Computed values

Ag4CdFe2SnO8 (No. 12)
functional: r²SCAN
formation energy per atom: -1.07 eV atom⁻¹

Sr3Cu2O4 (No. 63)
functional: r²SCAN
formation energy per atom: -2.17 eV atom⁻¹

TaRh3Si (No. 10)
functional: r²SCAN
formation energy per atom: -0.70 eV atom⁻¹

bismuth (Bi) (No. 148)
functional: r2SCAN+rVV10
formation energy per atom: 0.07 eV atom⁻¹

PbMgCd4O2(OH)6F4 (Pm)
functional: r2SCAN+rVV10
formation energy per atom: -1.68 eV atom⁻¹

Fe4Ni4N (No. 139)
functional: r²SCAN
formation energy per atom: -0.04 eV atom⁻¹

Hf2TiN4 (No. 62)
functional: r²SCAN
formation energy per atom: -1.76 eV atom⁻¹

Al2Mo4O9 (No. 12)
functional: r2SCAN+U
formation energy per atom: -2.37 eV atom⁻¹

Ca3Ag4Si3 (No. 8)
functional: r²SCAN
formation energy per atom: -0.36 eV atom⁻¹

Au2ScRuO6 (No. 74)
functional: r2SCAN+rVV10
formation energy per atom: -1.37 eV atom⁻¹

MoMn4OsZn2C (No. 47)
functional: revTPSS
formation energy per atom: 0.04 eV atom⁻¹

Sc3Si4Bi3 (No. 25)
functional: r2SCAN+rVV10
formation energy per atom: -0.45 eV atom⁻¹

NiSi2O5 (No. 1)
functional: r2SCAN+U
formation energy per atom: -2.61 eV atom⁻¹

Ni2Mo3Cl14 (No. 2)
functional: r2SCAN+U+rVV10
formation energy per atom: -1.11 eV atom⁻¹

BiOsO4 (C2/c)
functional: r²SCAN
formation energy per atom: -1.24 eV atom⁻¹

Cu5InTe4 (No. 1)
functional: r2SCAN+rVV10
formation energy per atom: -0.11 eV atom⁻¹

Ga2Sn2O5 (No. 14)
functional: r²SCAN
formation energy per atom: -1.74 eV atom⁻¹

LaAl2PBr6 (No. 13)
functional: r2SCAN+rVV10
formation energy per atom: -1.46 eV atom⁻¹

ZnGeC (P-3)
functional: r²SCAN
formation energy per atom: 0.07 eV atom⁻¹

CuHfSnO5 (No. 19)
functional: r2SCAN+rVV10
formation energy per atom: -2.25 eV atom⁻¹

B5C2 (No. 41)
functional: r²SCAN
formation energy per atom: -0.11 eV atom⁻¹

Li4Mn8Fe3GaO16 (No. 115)
functional: r2SCAN+U
formation energy per atom: -1.98 eV atom⁻¹

Ga6B (Pm-3m)
functional: r²SCAN
formation energy per atom: 0.21 eV atom⁻¹

ZrNb2O5 (No. 2)
functional: r²SCAN
formation energy per atom: -2.90 eV atom⁻¹

Rb4Ge3SiTe6 (No. 4), spin-unpolarized
functional: r2SCAN+rVV10
formation energy per atom: -0.53 eV atom⁻¹

Ca4NiO5 (No. 71)
functional: r2SCAN+U
formation energy per atom: -2.81 eV atom⁻¹

BaAuGaSe3 (No. 103)
functional: r2SCAN+rVV10
formation energy per atom: -1.15 eV atom⁻¹

Cu3SiTe (No. 63)
functional: r2SCAN+rVV10
formation energy per atom: 0.00 eV atom⁻¹

TiMnH (No. 123), spin-unpolarized
functional: r²SCAN
formation energy per atom: -0.15 eV atom⁻¹

K2MgNbTe4 (No. 121)
functional: r²SCAN
formation energy per atom: -0.87 eV atom⁻¹

Hf2TaO4H4 (No. 11)
functional: r²SCAN
formation energy per atom: -1.95 eV atom⁻¹

ramsdellite MnO2 (Pnma)
functional: r2SCAN+U
formation energy per atom: -1.83 eV atom⁻¹
lab value: formation enthalpy = -520.1 kJ/mol (orthorhombic, 298 K)